DFT results

formula & space group & system & method & median mean free path (MFP) of heat-conducting phonons [nm] & median v$_{g}$ of heat-carrying phonons [km/s] & median heat-carrier lifetime [ps] \\
\hline
In$_{2}$AuCuTe$_{4}$ & I$\bar{4}$2m, No. 121 & 300 K & r2SCAN+rVV10 & 12 & 1.4 & 7.6 \\
tetragonal bismuth oxychloride & P4/nmm, No. 129 & 600 K & r2SCAN+rVV10 & 5.8 & 1.9 & 3.1 \\
D022 tantalum trialuminide & - & 600 K & DFT (r2SCAN) & 17 & 3.6 & 6.0 \\
manganese phosphorus trisulfide (MnPS$_{3}$) & C2/m, No. 12 & 300 K & r2SCAN+rVV10 & 53 & 3.2 & 16 \\
ZnMg$_{5}$N$_{4}$ & Pmmn, No. 59 & 300 K & DFT (r2SCAN) & 33 & 4.0 & 7.3 \\
CrMoSe2S2 & P-6m2 & at 600 K & r2SCAN+rVV10 & 57 & 3.2 & 15 \\
SrBa$_{2}$S$_{3}$ & P$\bar{3}$m1, No. 164 & 600 K & r2SCAN+rVV10 & 28 & 2.2 & 11 \\
SnHgCu$_{2}$Se$_{2}$S$_{2}$ & Fmm2, No. 42 & 300 K & DFT (r2SCAN) & 48 & 1.7 & 27 \\
Ta$_{2}$Mg$_{2}$O$_{7}$ & P$\bar{1}$, No. 2 & 300 K & DFT (r2SCAN) & 12 & 2.7 & 4.6 \\
Mo$_{2}$MnO$_{8}$ & P$\bar{1}$, No. 2 & 300 K & r2SCAN+U+rVV10 & 50 & 3.2 & 14 \\
GaFeTeO$_{6}$ & P$\bar{3}$1c, No. 163 & 300 K & r2SCAN+U & 44 & 3.6 & 9.9 \\
Sr2ZnBiN & P21/m & at 600 K & r2SCAN+rVV10 & 17 & 2.0 & 7.2 \\